DFT results

Ga$_5$Sb$_3$Bi$_2$ (#160) was studied in PET-OMat-S (machine-learned potential), where its elastic stiffness constant C$_{44}$ equals 21.16 GPa.